Calculated properties

[r²SCAN] wurtzite-phase AlN, biaxially strained (+2%) (0001) film, monodomain state (remark: not checked against measurements): elastic constant C11 = 369 GPa, elastic constant C12 = 108 GPa, elastic constant C13 = 103 GPa, elastic constant C33 = 325 GPa, elastic constant C44 = 130 GPa